First-principles data

Crystal & Space group & Method & Result \\
\hline
Bi2Ir2O7 & Fd-3m & DFT (r2SCAN) & plasmonic figure of merit −ε′/ε″ at 633 nm 0.00; difference in reflectivity between polarization directions at a wavelength of 633 nm 0 points; average interband ε_2 from 800 to 2500 nm 7.6; mean absorption cross section per unit volume of a small sphere in water at wavelengths from 700 to 1350 nm 17.56 μm² per μm³; mean absorption cross section per unit volume of a small sphere in water at wavelengths from 400 to 700 nm 5.7 μm² per μm³ \\
tetragonal Mo1 Te4 Ti4 & #87 & r2SCAN+rVV10 & plasmonic figure of merit −ε′/ε″ at 633 nm 0.00; reflectivity at 633 nm 47 %; average interband ε_2 from 800 to 2500 nm 18.2; mean absorption cross section per unit volume of a small sphere in water at wavelengths from 700 to 1350 nm 4.2 μm² per μm³; mean absorption cross section per unit volume of a small sphere in water at wavelengths from 400 to 700 nm 14.4 μm² per μm³ \\
trigonal Fe3 Si2 V1 & #164 & DFT (r2SCAN) & plasmonic figure of merit −ε′/ε″ at 633 nm 0.00; reflectivity at 633 nm 55 % \\
cubic Ca5 Ir6 O18 & #204 & DFT (r2SCAN) & plasmonic figure of merit −ε′/ε″ at 633 nm 0.00; reflectivity at 633 nm 20 %; average interband ε_2 from 800 to 2500 nm 8.3; mean absorption cross section per unit volume of a small sphere in water at wavelengths from 700 to 1350 nm 8.1 μm² per μm³; mean absorption cross section per unit volume of a small sphere in water at wavelengths from 400 to 700 nm 9.5 μm² per μm³ \\
Ru2CrSn & Fm-3m & DFT (r2SCAN) & plasmonic figure of merit −ε′/ε″ at 633 nm 0.00; reflectivity at 633 nm 59 %; a* minus b* in the CIE L*a*b* colour space -1.1 \\
orthorhombic B4 Nb3 & #71 & DFT (r2SCAN) & plasmonic figure of merit −ε′/ε″ at 633 nm 0.00; difference in reflectivity between polarization directions at a wavelength of 633 nm 3 points; average interband ε_2 from 800 to 2500 nm 33.3; mean absorption cross section per unit volume of a small sphere in water at wavelengths from 700 to 1350 nm 5.6 μm² per μm³; mean absorption cross section per unit volume of a small sphere in water at wavelengths from 400 to 700 nm 13.7 μm² per μm³ \\